Simulation summary

bare W(110) slab, reaction Mo(PhEt)2 → C16H19Mo* + H* (by C-H scission; Mo(PhEt)2 = bis(ethylbenzene)molybdenum) at a full inhibitor layer of 3-hexyne (bound by hexyne → C6H9* + ½ H2; 3.4 per nm²), cell footprint 1.48 nm²; r2SCAN+rVV10; Bader charge of the reacting W atom at the transition state 0.21 e; Bader charge of the reacting C atom at the transition state -0.21 e; Bader charge of the reacting H atom at the transition state -0.19 e
a-WO3 surface (4.1 OH nm⁻²) representing the native oxide of tungsten, reaction [C2H3O2]* + HfCl4 → Cl* + [C2H3O2]HfCl3 at a full inhibitor layer of acetic acid (bound by AcOH + OH* → C2H3O2* + H2O; 3.4 per nm²), cell footprint 1.46 nm²; r2SCAN+rVV10 (remark: an unconfirmed saddle; one patch of a glass that a learned potential made); Bader charge of the reacting W atom at the transition state 3.02 e; Bader charge of the reacting O atom at the transition state -1.26 e; Bader charge of the reacting Hf atom at the transition state 2.52 e; Bader charge of the reacting Cl atom at the transition state -0.66 e
bare WC(0001), ending in W, reaction SiMe3(NMe2) → C5H14NSi* + H* (by C-H scission; SiMe3(NMe2) = (dimethylamino)trimethylsilane), cell footprint 0.88 nm²; r2SCAN+rVV10; Bader charge of the reacting W atom at the transition state 0.95 e; Bader charge of the reacting C atom at the transition state -1.05 e; Bader charge of the reacting H atom at the transition state -0.14 e
a-SiO2 slab with 4.1 surface OH per nm², reaction O-H* + WF6 → O-WF5* + HF at a full inhibitor layer of bis(dimethylamino)dimethylsilane (bound by SiMe2(NMe2)2 + H* → SiC4H12N* + C2H7N; 2.1 per nm²), less one molecule per cell,, cell footprint 1.45 nm²; r2SCAN+rVV10 (remark: one patch of a glass that a learned potential made; the reference layer relaxed to a lower form; the slab has a lower form); Bader charge of the reacting W atom at the transition state 3.44 e; Bader charge of the reacting F atom at the transition state -0.72 e